DFT results

compound, space group, system, theory, remark, result
Ca2NbO4, I4/mmm, -, SevenNet-0 (machine-learned potential), without LO-TO splitting, highest Γ-point phonon frequency 627 cm-1
trigonal MoSeTaTe3, "P3m1, trigonal", -, r2SCAN+rVV10, -, calculated bandgap energy 0.00 eV
rhombohedral AlCu2Pt2, "R-3m, rhombohedral", -, hybrid DFT (HSE06), -, mean density of states in a window of roughly ±0.2 eV centred on EF 0.443 states/eV per atom
Mg3ZnPb2S4Se2, P1, on the lattice of Mg3ZnCd2S4Se2, GW (G0W0 from r2SCAN), -, calculated smallest direct gap 3.072 eV
tetragonal Co3Pd5Pt2, "P4/mmm, tetragonal", -, WC, -, mean density of states in a window of roughly ±0.2 eV centred on EF 1.048 states/eV per atom; near-EF spin polarization -50.66 %; largest atomic spin magnetic moment 2.047 Bohr magnetons
tetragonal ordered W0.5Mo0.5Ru, "P4/mmm, tetragonal", -, hybrid DFT (HSE06), -, calculated bandgap energy 0.00 eV
hexagonal Ga2LaNi4Y, "P-6m2, hexagonal", +1.2% biaxial strain parallel to (0001), HLE17, -, mean density of states in a window of roughly ±0.2 eV centred on EF 0.719 states/eV per atom
tetragonal CdPbRb2Te4, "P4/nbm, tetragonal", -, MS-B86bl, doubtful: the gap is so narrow that the bands may be inverted, conduction-band effective mass 0.47 m₀
cubic HgMgPdZr, "F-43m, cubic", -, DFT (PBEsol), without LO-TO splitting, highest Γ-point phonon frequency 239 cm-1
Cs4Na4Tl4BiSb3, R3m, -, DFT (PBEsol), -, E_f -0.29 eV atom⁻¹
tetragonal GeSc2Te4, "I-4, tetragonal", fixed GeIn2Te4 cell, TASK, -, conduction-band effective mass 0.84 m₀
cubic FRb, "Fm-3m, cubic", fixed CsF cell, DFT (LDA), -, conduction-band effective mass 0.48 m₀
AgGaTe2, I-42d, at 0.5 GPa, hybrid DFT (HSE06), -, volumetric strain -1.091 %
orthorhombic Ga2LaZn4, "Cmmm, orthorhombic", at a pressure of 10 GPa, hybrid DFT (HSE06), -, cell volume per atom 16.6 Å³/atom
trigonal BaCu2MgP2, "P-3m1, trigonal", -, HSEsol, -, calculated bandgap energy 0.00 eV
orthorhombic AlMo4Ru3, "Pmmm, orthorhombic", fixed Ti4Ru3Al cell, DFT (LDA), -, mean density of states in a window of roughly ±0.2 eV centred on EF 1.427 states/eV per atom